Calculated properties

Q: What does DFT-PBEsol give for PbLaNi2S6 in Fm-3m?
A: The average DOS within approximately ±0.2 eV of the Fermi level is 0.664 states/eV per atom.

Task: estimate the DFT (LDA) result for LiCu3 in I4/mmm.
Answer: average DOS within approximately ±0.2 eV of the Fermi level 0.300 states/eV per atom and average v_F 8.948 10⁵ m/s

Task: estimate the r²SCAN+rVV10 result for Bi2SbGaTe6 in Cm (+0.75% biaxial strain parallel to (100)) (remark: doubtful).
Answer: average DOS within approximately ±0.2 eV of the Fermi level 0.090 states/eV per atom

Q: What does rSCAN give for WRu2Co in P4/mmm?
A: The average DOS within approximately ±0.2 eV of the Fermi level is 0.792 states/eV per atom and the average v_F is 4.209 10⁵ m/s.

Task: estimate the AM05 result for hcp potassium metal in P6_3/mmc.
Answer: average DOS within approximately ±0.2 eV of the Fermi level 0.645 states/eV per atom, average v_F 8.508 10⁵ m/s, free-carrier plasma energy averaged over all directions 4.716 eV, unscreened plasma energy in the basal plane 4.702 eV, c-axis Drude plasma frequency 4.742 eV and ρ × λ (directional average) 19.97 10⁻¹⁶ Ω m²
Measurements on K (Im-3m) find a plasma energy of 3.84 eV (300 K, extrapolated from infrared, Drude fit from infrared) and a plasma energy of 3.94 eV (from optical plasma edge, core polarisation neglected).

Task: estimate the DFT (LDA) result for niobium digermanide (NbGe2) in I4/mmm (in the unit cell of NbSi2).
Answer: average DOS within approximately ±0.2 eV of the Fermi level 0.294 states/eV per atom and average v_F 7.082 10⁵ m/s

Task: estimate the DFT-PBEsol result for ordered ZnSe0.75S0.25 in Pm-3m.
Answer: average DOS within approximately ±0.2 eV of the Fermi level 0.262 states/eV per atom

Q: What does DFT-PBE give for Li2CdSnGe2 in R3m?
A: The average DOS within approximately ±0.2 eV of the Fermi level is 0.184 states/eV per atom.